Relaxed structures from a DFT study of the aqueous cleavage of the Si-O bond of Si-OH at a corner of the cage Si4O6, whose other corners bear H (a cluster model of SiO2) by acid hydrolysis with H3O⁺; 3 further explicit waters

They can include metastable forms and fragments. Learned potentials proposed many of the starting structures.

The reactants' complex (13 H, 11 O and 4 Si atoms, charge +1, singlet), relaxed in B3LYP-D4 in a continuum of water:
28
pbc="F F F"
O 1.83 2.128 -0.053
Si 2.281 1.071 1.141
O 3.669 0.362 0.584
Si 3.641 -0.37 -0.906
O 3.082 0.799 -1.943
Si 1.645 1.542 -1.593
O 0.547 0.297 -1.431
Si 0.897 -0.935 -0.365
O -0.123 -2.143 -0.337
O 1.129 -0.134 1.078
O 2.397 -1.459 -0.804
O -1.232 0.682 2.447
O -2.19 1.112 -1.583
O -2.703 -2.35 0.262
O -3.007 0.226 0.666
H 2.406 1.678 2.457
H 4.912 -0.955 -1.302
H 1.236 2.544 -2.564
H -0.402 0.291 2.104
H -1.42 0.213 3.275
H -2.87 -2.926 1.027
H -1.249 0.847 -1.637
H -2.684 0.639 -0.224
H -1.09 -2.17 -0.097
H -3.222 -2.727 -0.468
H -2.191 2.08 -1.66
H -2.985 -0.772 0.533
H -2.305 0.433 1.393

The products' complex (13 H, 11 O and 4 Si atoms, charge +1, singlet), relaxed in B3LYP-D4 in a continuum of water:
28
pbc="F F F"
O 1.382 2.039 -1.293
Si 2.169 1.696 0.125
O 3.583 0.97 -0.333
Si 3.504 -0.357 -1.327
O 2.612 0.143 -2.634
Si 1.117 0.801 -2.363
O 0.299 -0.347 -1.471
Si 1.004 -0.913 -0.071
O -2.54 0.003 -1.406
O 1.261 0.476 0.812
O 2.507 -1.411 -0.527
O 0.238 -2.08 0.67
O -1.024 1.436 2.259
O -2.154 -2.302 1.802
O -2.893 0.124 1.12
H 2.341 2.845 1.001
H 4.802 -0.914 -1.676
H 0.41 1.2 -3.57
H -1.581 -0.15 -1.531
H -2.735 0.826 -1.882
H -0.668 -2.108 1.085
H -2.763 0.129 0.096
H -1.045 2.394 2.102
H -0.189 1.124 1.855
H -2.674 -3.035 1.431
H -2.104 -2.473 2.758
H -2.705 -0.82 1.42
H -2.157 0.705 1.55

The products' complex (13 H, 11 O and 4 Si atoms, charge +1, singlet), relaxed in B3LYP-D4 in a continuum of water:
28
pbc="F F F"
O -2.691 -0.932 -2.431
Si -2.51 -0.913 -0.786
O -1.632 -2.274 -0.436
Si -0.184 -2.497 -1.21
O -0.541 -2.396 -2.824
Si -1.331 -1.044 -3.376
O -0.381 0.219 -2.879
Si 0.007 0.36 -1.284
O 1.095 0.848 2.748
O -1.455 0.344 -0.485
O 0.679 -1.109 -0.875
O -1.415 0.951 2.294
O 1.971 -1.287 1.651
O 2.008 2.702 1.127
O 0.918 1.631 -1.047
H -3.759 -0.803 -0.048
H 0.515 -3.714 -0.827
H -1.601 -1.059 -4.805
H 0.075 0.884 2.593
H -1.801 1.807 2.544
H -1.506 0.896 1.32
H 1.681 -1.238 0.717
H 2.941 -1.317 1.622
H 1.454 -0.026 2.33
H 2.976 2.768 1.066
H 1.486 1.599 2.202
H 1.694 3.606 1.299
H 1.307 1.996 -0.205

An intermediate (13 H, 11 O and 4 Si atoms, charge +1, singlet), relaxed in B3LYP-D4 in a continuum of water:
28
pbc="F F F"
O -1.024 2.772 0.873
Si -0.467 3.386 -0.575
O 1.188 3.443 -0.382
Si 1.923 1.984 -0.108
O 1.178 1.382 1.255
Si -0.476 1.265 1.271
O -0.851 0.289 -0.018
Si -0.169 0.579 -1.556
O -0.905 0.094 -2.943
O -0.743 2.219 -1.673
O 1.443 0.986 -1.321
O 1.755 -1.971 0.668
O 0.47 -1.249 -1.543
O -2.115 -1.987 0.426
O -0.424 -3.142 1.732
H -1.04 4.691 -0.884
H 3.37 2.083 0.033
H -1.009 0.757 2.528
H -1.432 0.791 -3.364
H 2.534 -2.534 0.526
H 2.075 -1.21 1.182
H 0.976 -1.529 -0.725
H -1.719 -1.086 0.234
H -0.179 -1.945 -1.742
H -1.36 -2.536 1.073
H -2.938 -1.848 0.927
H 0.437 -2.745 1.426
H -0.498 -2.941 2.68

An intermediate (13 H, 11 O and 4 Si atoms, charge +1, singlet), relaxed in B3LYP-D4 in a continuum of water:
28
pbc="F F F"
O 1.908 2.242 0.766
Si 2.445 1.234 -0.443
O 3.285 0.042 0.344
Si 2.431 -0.792 1.507
O 1.99 0.372 2.614
Si 1.035 1.591 2.023
O -0.256 0.855 1.311
Si -0.044 -0.161 -0.004
O -1.412 0.843 -0.83
O 1.086 0.518 -1.04
O 1.044 -1.249 0.782
O -1.135 3.379 -0.525
O -3.217 -1.625 -1.587
O -0.345 -3.854 0.038
O -1.001 -1.488 -0.446
H 3.232 1.924 -1.456
H 3.203 -1.874 2.105
H 0.661 2.574 3.03
H -1.623 0.66 -1.762
H -0.206 3.652 -0.604
H -1.306 1.857 -0.736
H -1.61 3.907 -1.187
H -3.131 -1.58 -2.555
H -3.817 -0.899 -1.351
H -1.029 -4.309 0.556
H 0.449 -3.86 0.599
H -1.933 -1.487 -0.933
H -0.704 -2.472 -0.215

An intermediate (13 H, 11 O and 4 Si atoms, charge +1, singlet), relaxed in B3LYP-D4 in a continuum of water:
28
pbc="F F F"
O 0.31 -1.684 2.627
Si -0.663 -1.143 1.408
O -1.171 0.36 1.886
Si -0.027 1.491 2.319
O 0.891 0.739 3.476
Si 1.6 -0.696 3.013
O 2.338 -0.385 1.597
Si 1.571 0.313 0.198
O 0.792 0.973 -1.445
O 0.338 -0.864 0.112
O 0.931 1.647 0.994
O -0.314 -2.03 -2.174
O 2.954 0.345 -0.69
O -1.806 1.492 -1.339
O -2.272 -0.73 -2.802
H -1.755 -2.049 1.079
H -0.613 2.746 2.772
H 2.447 -1.265 4.053
H -0.175 1.231 -1.401
H -1.226 -1.447 -2.49
H 0.387 -1.914 -2.841
H 0.011 -1.607 -1.324
H 1.274 1.689 -1.89
H 3.735 0.047 -0.2
H -2.093 2.341 -1.715
H -2.162 1.474 -0.435
H -2.215 0.106 -2.265
H -3.087 -1.18 -2.525
